With the Boltzmann equation for a metal (on r2SCAN's electron-phonon coupling, with PBEsol's spin-orbit correction), we obtain for HfLu3N4 in Pm-3m (spin-orbit: if heavy) a resistivity due to phonon scattering at room temperature, calculated with the r2SCAN functional and any correction for spin-orbit interaction of 18.55 μΩ cm, a phonon-limited resistivity at room temperature along the most conductive direction (r2SCAN, with any spin-orbit correction) of 18.55 μΩ cm, a ρ_max/ρ_min over directions (r2SCAN, SOC-corrected where applicable) of 1.00, an electron λ_mfp (300 K, r2SCAN, any SOC correction applied) of 10.8 nm, a r2SCAN Drude scattering time τ of electrons at room temperature, including any SOC correction of 10.7 fs and a 300 K resistivity of 8-nm-wide square nanowires from r2SCAN, corrected for spin-orbit interaction where applicable of 32.9 μΩ cm. Calculations on Zn3Ca2Ba2As3F5 in P4/nmm with r2SCAN yield a formation energy of -2.5 eV atom⁻¹. Calculations on molybdenum dinitride (MoN2) in P-6m2 with HSE06 yield a computed band gap of 1.3 eV. Calculations on Re2CaN4 in Pnnm (temperature: 300) with r2SCAN yield a highest principal lattice thermal conductivity (LTC) at room temperature from an r2SCAN phonon BTE calculation of 34.49 W/mK, a r2SCAN-BTE orientationally averaged lattice thermal conductivity at room temperature in the isotopically pure limit of 25.16 W/mK, a Γ_4ph/Γ_total of heat-carrying phonons at room temperature (r2SCAN, BTE) of 4.2 %, a phonon mean free path at 50% cumulative lattice thermal conductivity at room temperature (BTE, r2SCAN) of 59.3 nm, a κ_lat along the a axis at room temperature from the phonon Boltzmann equation in r2SCAN of 5.31 W/mK and a lattice contribution to the thermal conductivity along b at room temperature (Boltzmann transport, r2SCAN meta-GGA) of 34.07 W/mK.